crystal & space group & case & method & remark & result \\
\hline
tetragonal Mg₂Sc₂Mn & I4/mmm & - & PET-OMat-S (machine-learned potential) & - & lowest optical phonon at the zone centre (negative if imaginary) 118.0 cm⁻¹ \\
tetragonal PtRhNiAl₃ & P4mm & +2.4% uniaxial deformation along [110] & PBEsol & - & density of states within about 0.2 eV of the Fermi level 0.448 states/eV per atom \\
tetragonal CrO & P4₂/mmc & -2.4% biaxial strain in (001), no Poisson relaxation & r²SCAN & - & net magnetic moment 0.00 μB/atom \\
BaBiPO6 & P312 & - & mBJ & - & mean electron effective mass 0.73 m_e \\
orthorhombic Al₆P₄SbAs & C222 & - & rSCAN & doubtful & mean electron effective mass 0.32 m_e \\
orthorhombic Ge₃SeTe₂ & Pmmn & +2% biaxial strain in (100), no Poisson relaxation & PBEsol & - & energy relative to the unstrained cell 6.268 meV/atom; mean in-plane stress, positive in tension 2.096 GPa \\
trigonal Nb₁₀Ga₇ & P3̄1m & - & LDA & - & density of states within about 0.4 eV of the Fermi level 0.531 states/eV per atom \\
trigonal TiRe₃S₄Se₄ & P3m1 & - & PBEsol+DMFT & - & largest lasting moment of a d shell in the paramagnet 0.115 μB; largest instantaneous moment of a d shell 1.484 μB; mass enhancement of the quasiparticles 1.018 \\
orthorhombic GeSi₆C & Amm2 & +1.5% uniaxial deformation along [001] & PBEsol & - & volume 17.7 Å³/atom \\
monoclinic In₃Ga₂SbAs₄ & Cm & - & r²SCAN & - & formation energy -0.35 eV/atom \\
NbMoInC & P-3m1 & - & MS0 & - & formation energy -0.20 eV/atom \\
orthorhombic K₂SI₃Br₃ & Fmm2 & +1.6% (001) biaxial strain & PBEsol & - & mean electron effective mass 0.22 m_e \\